{"formula": "TiMoPd", "sg": "P4/nmm", "xc": "rMS-RPBEl", "density of states N(E) averaged over approximately E_F ± 0.2 eV [states/eV per atom]": 0.662}
{"formula": "tetragonal CdZrZn2", "sg": "#123", "case": "with the lattice vectors of MgZrZn2", "xc": "vdW-DF-cx", "density of states N(E) averaged over approximately E_F ± 0.2 eV [states/eV per atom]": 0.431, "avg. Fermi velocity v_F [10⁵ m/s]": 6.116}
{"formula": "rhombohedral W2CoIr3", "sg": "#166", "case": "with the lattice vectors of Nb2CoIr3", "xc": "PBEsol", "density of states N(E) averaged over approximately E_F ± 0.2 eV [states/eV per atom]": 1.298, "spin polarization near the Fermi level [%]": -18.57, "maximum spin magnetic moment on a single atom [Bohr magnetons]": 1.004}
{"formula": "Ti5Ag3", "sg": "P-4m2", "xc": "WC", "density of states N(E) averaged over approximately E_F ± 0.2 eV [states/eV per atom]": 1.296, "spin polarization near the Fermi level [%]": 19.58, "maximum spin magnetic moment on a single atom [Bohr magnetons]": 0.529}
{"formula": "Co2ZnSi2", "sg": "P4/mbm", "xc": "SCAN+rVV10", "density of states N(E) averaged over approximately E_F ± 0.2 eV [states/eV per atom]": 0.308}
{"formula": "orthorhombic Sb3Al2P3As2", "sg": "#44", "xc": "N12", "density of states N(E) averaged over approximately E_F ± 0.2 eV [states/eV per atom]": 0.284}
{"formula": "orthorhombic LaScPt2", "sg": "#38", "case": "with the lattice vectors of LaYPt2", "xc": "optB86b-vdW", "density of states N(E) averaged over approximately E_F ± 0.2 eV [states/eV per atom]": 0.776, "avg. Fermi velocity v_F [10⁵ m/s]": 3.730}
{"formula": "trigonal Cu3Ir4Ge2", "sg": "#164", "xc": "PBEsol", "density of states N(E) averaged over approximately E_F ± 0.2 eV [states/eV per atom]": 0.538}
{"formula": "tetragonal LaRh2In2B", "sg": "#123", "case": "with the lattice vectors of LaCo2In2B", "xc": "LDA", "density of states N(E) averaged over approximately E_F ± 0.2 eV [states/eV per atom]": 0.866}
{"formula": "rhombohedral Sn2SiGe2", "sg": "#160", "case": "at 2 gigapascals", "xc": "vdW-DF3-opt1", "density of states N(E) averaged over approximately E_F ± 0.2 eV [states/eV per atom]": 0.106}
{"formula": "PdPtAuCu2", "sg": "Cm", "case": "at 2.5 GPa", "xc": "rev-vdW-DF2", "density of states N(E) averaged over approximately E_F ± 0.2 eV [states/eV per atom]": 0.435}
{"formula": "WCuAl", "sg": "Fmmm", "xc": "BLYP", "density of states N(E) averaged over approximately E_F ± 0.2 eV [states/eV per atom]": 0.474}